DFT results

HCOOH(ads) → HCOO(ads) + H(ads) on Rh(111) at a CO precoverage of 9.9 nm⁻², 1.01 nm² cell; harmonic transition-state theory on RPBE//rev-vdW-DF2 (remark: the barrier may be too high, as the path starts above the reactants' lowest state; the reactant is unbound in this method, so this means little); 200 °C forward rate constant, log10(k/s⁻¹) 2.3; 300 °C forward rate constant, log10(k/s⁻¹) 4.1; 400 °C forward rate constant, log10(k/s⁻¹) 5.4
aluminum arsenide, Sb on the As site, neutral; r2SCAN + T-matrix and Boltzmann transport (remark: this method missed its lab check); defect density threshold for 10% suppression of κ$_{ph}$ at T = 300 K 7e+18 cm^-3; defect density threshold for 50% suppression of κ$_{ph}$ at T = 300 K 1e+20 cm^-3
Ge-H oxidation step for SiGe in aqueous PAA (peracetic acid) modeled with the GeH$_{2}$(SiH$_{3}$)-H cluster, 3 further explicit waters, etchant at 1 mol/L, one-step oxidation; ωB97M-V/C-PCM//B3LYP-D4 (remark: this method missed its lab check; the change with temperature is unreliable; B3LYP-D4 and ωB97M-V disagree, so the saddle may be misplaced; probably too high, as this functional overestimates saddles with a long O-O bond; ωB97M-V's barriers for Ge and SiGe are far above those from measured etch rates); log10 of the Eyring rate constant per bond (s⁻¹) at 80 °C and 1 M etchant -9.2
clean Si(111)-2×2 with adatoms, band of the antisymmetric deformation of GeH3 bonded to Si (2 modes per cell) at the reacting site after the step GeH4(g) → GeH3* + H* (at an adatom and the nearest rest atom (bare Si and bare Si)), 1.5 nm² cell; rev-vdW-DF2 (remark: not checked against measurements; the product may have lower forms); I$_{IR}$ per cell (E ⊥ surface) 0.1 km/mol
InGaZnO$_{4}$ (amorphous, quench rate = 270 K/ps), In atom (bonded to 5 O; 3.14 Å from the defect) at an O vacancy (charge +2; the missing O was bonded to 1 In, 1 Ga and 1 Zn; nearest metals In at 2.6 Å, Zn at 2.7 Å, Zn at 2.8 Å, Ga at 2.9 Å and In at 3.1 Å); r2SCAN (remark: not checked against measurements; a learned potential made the glass; includes a lasting rearrangement of the glass; without the cell's charged background, about 0.2 eV higher per unit of positive charge; with the core hole its sign may differ); initial-state chemical shift of the In 1s binding energy from its mean in the defect-free film 0.10 eV; initial-state In 1s core-level shift (CLS) from the same atom's binding energy in the pristine structure 0.13 eV
freestanding TiO$_{2}$ thin film with (110) surfaces and 6 cation layers derived from the orthorhombic α-PbO$_{2}$-type structure (Pbcn), indexed on a 4.5 × 5.5 × 4.9 Å cell, bare; LDA on r2SCAN+rVV10 geometries (remark: not checked against measurements); specific surface energy (mean of both faces) 1.2 J/m^2; absolute value of the vacuum-level discontinuity across the film 0.01 eV
gas-phase dissociative ionization e⁻ + TeMeCl → TeMe⁺ + Cl + 2 e⁻; ωB97M-V//ωB97X-D3(BJ) (remark: not checked against measurements); 0 K thermochemical limit for the reaction 10.97 eV
4H-silicon carbide, Ta at an interstitial site, net spin 0 μB at charge +3 and 1 μB at charge +2; DD-r2SCAN + one-dimensional multiphonon theory with HSE06 coupling (remark: the repulsion is overstated; such values missed their lab check badly, and real capture can be far faster); σ$_{p}$(T = 300 K) for direct multiphonon capture of a hole at a defect of charge +2 3.7e-23 cm²
isolated Na⁰–Sr⁰ atom pair, lowest electronic state found, positive if the Sr end is positive; scalar-relativistic r2SCAN; permanent dipole moment (PDM) at R = 1.8 Å 1.70 D; permanent dipole moment (PDM) at R = 2 Å 1.17 D; permanent dipole moment (PDM) at R = 2.2 Å 0.80 D; permanent dipole moment (PDM) at R = 2.4 Å 0.56 D; permanent dipole moment (PDM) at R = 2.6 Å 0.13 D; permanent dipole moment (PDM) at R = 2.8 Å -0.10 D
O(2×2)/Ru(0001) surface with hcp-site O at 1/4 ML coverage, C atom (bonded to 3 H and Si; C-Si 1.89 Å; one of 2 alike) of intact adsorbed SiMe3(NHSiMe3), coverage 0.99 per nm²; r2SCAN ΔSCF on r2SCAN+rVV10 geometries (remark: its lab check passed, but had no case like this); C 1s XPS peak position on a Fermi-referenced binding-energy scale calibrated with one measured line 283.52 eV
extra gallium atom in organosilicate glass (SiCOH) with one methyl group per three Si, charge +2, Fermi level at mid-gap, mean over cells' lowest sites; r2SCAN (remark: not checked against measurements; the glass is a bond-switching model); solution energy with bulk gallium as the reference state 4.66 eV; solution energy (atomic Ga reference) 1.82 eV
bond cleavage in Ta(NH)F$_{5}$* yielding Ta(NH)F$_{4}$* + F* on ε-TaN(10$\bar{1}$1) terminated by N atoms; RPBE//rev-vdW-DF2 (remark: this method puts whole depositions too far uphill); Δ$_{r}$E for separately adsorbed species -1.48 eV
bare Al(111), P atom (bonded to 3 H, and to Al of the surface) of intact adsorbed PH3, coverage 0.91 per nm²; r2SCAN ΔSCF on r2SCAN+rVV10 geometries (remark: its lab check passed, but had no case like this); P 2p3/2 XPS peak position on a Fermi-referenced binding-energy scale calibrated with one measured line 131.39 eV
1L-NbOI$_{2}$ (NbOI$_{2}$-type), relaxed from a polar start; PBEsol (remark: not checked against measurements); E$_{VBM}$ − E$_{vac}$ (top side) -5.231 eV; CBM energy referenced to the top-surface vacuum level -4.571 eV
methyl-functionalized amorphous SiO$_{2}$ (model of SiOCH) with 2.8 Si-CH$_{3}$/nm² and 1.4 OH/nm², reaction O-H* + RuCpEt(CO)2 → O-Ru(C5H5)(CO)2* + C2H6 (RuCpEt(CO)2 = dicarbonyl(cyclopentadienyl)(ethyl)ruthenium) at a full inhibitor layer of (dimethylamino)trimethylsilane (bound by SiMe3(NMe2) + H* → SiC3H9* + C2H7N; 0.7 per nm²), 1.45 nm² cell; r2SCAN+rVV10 (remark: not checked against measurements; one patch of a glass that a learned potential made; the slab may have a lower form); energy change of reaction from isolated reactants to adsorbed products 0.08 eV; overall energy change of reaction from isolated reactants to isolated products 0.36 eV
N on O's site in amorphous In-Ga-Zn oxide (In:Ga:Zn = 1:3:2), at an O site originally bonded to Ga at 1.84 Å, Zn at 1.89 Å, In at 2.16 Å, Fermi level at the conduction band minimum, against ½N2 and ½O2; DD-PBE0 (remark: a learned potential made the glass; not checked against measurements, and a related check on crystals missed; one site in one model; may include the glass's own relaxation); formation energy of the defect in the +1 charge state 6.47 eV; formation energy of the defect in the -1 charge state 3.29 eV
the reaction HI* → H* + I* on Al/Ni-terminated NiAl(110) precovered with 4.3 I per nm², 0.94 nm² cell; r2SCAN+rVV10//rev-vdW-DF2 (remark: the same calculation in rev-vdW-DF2 missed its lab check on clean surfaces' barriers; the top lies below the separated reactants or products); activation barrier relative to the adsorbed reactant -0.01 eV; E$_{a}$ of the reverse step, with the products adsorbed apart as the reference 1.24 eV
a-SiC:H (42 at.% H, Si$_{40}$C$_{44}$H$_{60}$), reaction Si-Si + HF → Si-F + H-Si of one molecule with one Si-Si bond, at one 2.4 Å bond picked for a low transition state, with the attacked Si bonded to 3 C and 1 Si, and the leaving Si to 3 C and 1 Si at angles of 96°, 101° and 118° to the bond; transition-state theory on r2SCAN+rVV10 (remark: not checked against measurements; the glass is a bond-switching model; other bonds change too; may be several orders of magnitude too high; no tunnelling or back reaction); log10(k/s⁻¹) at 25 °C, with the molecule already next to the bond -4.7; base-10 logarithm of the per-bond reaction rate in s⁻¹ under equilibrium with the gas phase (p = 1 bar, T = 25 °C) -4.9
amorphous form of AlOF, reaction Al* + 3 F* + 2 Zn(C2H5)2(g) → Al vacancy + AlF(C2H5)2(g) + 2 ZnF(C2H5)(g) at a top Al atom (originally bonded to 4 F and 2 O), in a rebuilt form of the surface, 1.39 nm² cell; RPBE//r2SCAN+rVV10 (remark: r2SCAN+rVV10 missed its lab check on which materials etch; one site of one small amorphous model); energy of the overall reaction per atom removed 4.27 eV
reaction Co(Me-amd)2* → Co(CH3NC(CH3)NCH2)(Me-amd)* + H* on Al/Co-terminated CoAl(110), Me-amd: N,N'-dimethylacetamidinate; r2SCAN+rVV10//rev-vdW-DF2 (remark: the same calculation in rev-vdW-DF2 missed its lab check; may be bound too weakly, as this method favours another spin; the slab's lower magnetic state isn't used); activation barrier relative to the adsorbed reactant 0.59 eV; transition-state energy relative to the gas-phase reactant -3.33 eV
Mo(Ru) Σ3 (111)/[1$\bar{1}$0] symmetric tilt grain boundary, bcc Mo host with Ru at the boundary, one solute atom per 0.69 nm²; r2SCAN (remark: not checked against measurements); solute segregation energy at the fracture surface, lowest-energy site of both surfaces, relative to a substitutional site in bulk Mo (negative means attraction to the surface) -0.84 eV
hydroxylated alpha-Al$_{2}$O$_{3}$ (0001) surface with 15.3 bridging OH groups per square nanometre, reaction O-H* + Zr(NEtMe)4 → O-Zr(NEtMe)3* + HNEtMe (first ligand exchange), 1.37 nm² cell; rev-vdW-DF2//r2SCAN+rVV10 (remark: r2SCAN+rVV10 missed its lab check on barriers); energy barrier measured from the adsorbed state 0.41 eV; transition-state energy relative to the separated reactants -0.72 eV; activation energy of the reverse reaction starting from the adsorbed products 0.01 eV
clean copper (111) surface, inhibitor layer of methanethiol (bound by MeSH → CH3S* + ½ H2), 1.48 nm² cell; optB88-vdW//r2SCAN+rVV10 (remark: r2SCAN+rVV10 missed its lab check on layers' densities and losses); incremental reaction energy per molecule from 4 to 4.7 molecules per nm² -1.06 eV; incremental reaction energy per molecule from 4.7 to 5.4 molecules per nm² -1.00 eV; incremental reaction energy per molecule from 5.4 to 6.1 molecules per nm² -1.03 eV; incremental reaction energy per molecule from 6.1 to 6.7 molecules per nm² 0.41 eV
non-crystalline In–Ga–Zn oxide with [In]:[Ga]:[Zn] = 2:1:3, O atom (bonded to 2 In and 1 Zn; 3.30 Å from the defect) at interstitial H (charge +1; as a hydroxyl; nearest metals In at 2.3 Å, Zn at 2.5 Å, In at 2.6 Å, Zn at 3.0 Å and In at 3.1 Å); r2SCAN (remark: not checked against measurements; a learned potential made the glass; without the cell's charged background, about 0.2 eV higher per unit of positive charge; with the core hole its sign may differ); initial-state chemical shift of the O 1s binding energy from its mean in the defect-free film -0.68 eV; initial-state O 1s core-level shift (CLS) from the same atom's binding energy in the pristine structure 0.18 eV
abstraction reaction SiHF$_{3}$ + H → SiF$_{3}$ + H$_{2}$ in the gas phase; transition-state theory with Eckart tunneling on r2SCAN-D4//ωB97X-D3(BJ); log10 of the high-pressure-limit rate constant (cm³ molecule⁻¹ s⁻¹) at 100 °C -11.0; log10 of the high-pressure-limit rate constant (cm³ molecule⁻¹ s⁻¹) at 200 °C -10.8; log10 of the high-pressure-limit rate constant (cm³ molecule⁻¹ s⁻¹) at 300 °C -10.7; log10 of the high-pressure-limit rate constant (cm³ molecule⁻¹ s⁻¹) at 400 °C -10.6
monoclinic hafnium oxide, Tc on the Hf site, in its lowest form at each charge; DD-r2SCAN (remark: the supercell may bias an open shell's anisotropy; not checked against measurements); strain derivative of the formation energy in charge state 0 under tensile biaxial strain in the (001) plane 83 meV/%; ∂E$_{form}$/∂ε for [100] uniaxial loading with free lateral relaxation, tensile strain positive, charge 0 -3 meV/%
the gas-phase dissociative ionization e⁻ + MeNH2 → CH3 + NH2⁺ + 2 e⁻, parent molecule: methylamine; PBE0-D3(BJ)//ωB97X-D3(BJ); 0 K thermochemical limit for the reaction 14.59 eV
β-Si$_{3}$N$_{4}$(0001) with NH$_{2}$ and NH coverages of 6.0 and 6.0 nm⁻², gain peak (mostly the antisymmetric N-H stretch of NH2 bonded to Hf and Si) in the infrared difference spectrum (after less before, reacting groups only, field normal to the surface, 20 cm-1 line width) of the step N-H* + Hf(NMe2)4 → N-Hf(NMe2)3* + HNMe2, 1.5 nm² cell; r2SCAN+rVV10 (remark: such values missed their lab check in r2SCAN+rVV10; the product may have lower forms); harmonic normal-mode frequency 3524 cm⁻¹
PtAl2 (space group Fm-3m), O trapped at a vacancy of Pt; RPBE on rescaled r2SCAN geometries (remark: not checked against measurements; a lower, broken-up form of the interstitial isn't counted); log₁₀ c$_{v}$ for 50% O trapping at 100 °C (c$_{v}$ in vacancies per host atom) -29.9; log₁₀ c$_{v}$ for 50% O trapping at 400 °C (c$_{v}$ in vacancies per host atom) -16.8; log₁₀ c$_{v}$ for 50% O trapping at 800 °C (c$_{v}$ in vacancies per host atom) -10.8
H$_{2}$O* + I* → HI* + OH* on Ru/Si-terminated CsCl-type RuSi(110); harmonic transition-state theory on optB88-vdW//rev-vdW-DF2 (remark: the same calculation in rev-vdW-DF2 missed its lab check on barriers); lg(k$_{f}$/s⁻¹) at 200 °C, site-normalised, unit coverages 3.0; lg(k$_{f}$/s⁻¹) at 300 °C, site-normalised, unit coverages 4.4; lg(k$_{f}$/s⁻¹) at 400 °C, site-normalised, unit coverages 5.5; base-10 logarithm of the per-site reverse rate constant in s⁻¹ at 300 °C and unit coverages 11.4
OH-terminated wz-CoO(0001), 5.7 bridge-bonded OH per nm², a model for cobalt's native oxide, bis(cyclopentadienyl)dimethylhafnium adsorbed, 1.40 nm² cell; optB88-vdW//r2SCAN+rVV10 (remark: not checked against measurements; this method nearly closes the oxide's gap); molecular ΔE$_{ads}$ (negative for binding) -0.87 eV
Si(CH$_{2}$SiH$_{3}$)(OH)$_{2}$-NHSiH$_{3}$ cluster model of SiCN at the first transition state of silicon–nitrogen bond scission by HF$_{2}$⁻ in water, 3 further explicit waters, etchant at 1 mol/L, associative path; at this point: Si-F forms; ωB97M-V/SMD//B3LYP-D4; Si-N WBO (bond to leaving group) 0.50; intrinsic atomic orbital (IAO) charge on the Si center 1.76 e; IAO charge on the leaving N -0.95 e; Si-F WBO (bond being formed) 0.15